{"compound": "MgIn7", "space_group": "Fm-3m, no. 225", "method": "HSE06", "remark": "doubtful", "electronic density of states near the Fermi level (within about 0.4 eV) [states/eV per atom]": 0.470}
{"compound": "Co8Cu", "space_group": "I4/mmm, no. 139", "method": "SevenNet-l3i5 (machine-learned potential)", "lowest optical-branch frequency at the BZ center (negative for an imaginary mode) [cm^-1]": 131.3}
{"compound": "Pt4GaSi", "space_group": "P4/mmm, no. 123", "system": "Cu dopant on a Ga site, 1 in every 4 substituted", "method": "r2SCAN", "lattice constant a [Å]": 4.045, "c lattice constant [Å]": 5.783, "average distance from the dopant site to its 8 nearest neighbors [Å]": 2.509, "per-atom volume change ΔV/V0 [%]": -0.394}
{"compound": "Pb2HgO2Cl2", "space_group": "C2/m, no. 12", "method": "SCAN+rVV10", "calculated band gap Eg [eV]": 2.53}
{"compound": "Sc4InGa3N8", "space_group": "P3m1, no. 156", "system": "neutral N vacancy (site 8 of 8), pure-element reservoirs, 48-atom supercell", "method": "PBEsol", "defect formation energy [eV]": 3.21}
{"compound": "MnPS3", "space_group": "C2/m, no. 12", "system": "Co dopant on a Mn site, 1 in every 6 substituted", "method": "rev-vdW-DF2", "total spin moment per cell [μ_B]": 2, "maximum local spin moment [μ_B]": 4.136}
{"compound": "Ba6Au3SbAs2", "space_group": "Immm, no. 71", "method": "r2SCAN", "Debye temperature derived from elastic moduli [K]": 178.2}
{"compound": "SnGeSi6", "space_group": "Amm2", "system": "In substituting for Ge, 1 in 4", "method": "r²SCAN+rVV10", "remark": "doubtful", "substitution energy [eV]": 0.74}